{"formula": "diamond cubic silicon", "sg": "Fd-3m", "case": "carbon–fluorine complex (C_Si–F_i), charge +1, C1 but nearly Cs symmetry, local vibrational mode: the highest of 4, mainly a stretch of Si-C", "xc": "r2SCAN", "harmonic isotopic shift Δν relative to ¹²C on ¹³C labeling of the defect's C atom [cm^-1]": -21.1, "change in harmonic wavenumber when one silicon-28 atom 1.73 Å from the defect's fluorine is replaced by silicon-30 [cm^-1]": -3.0}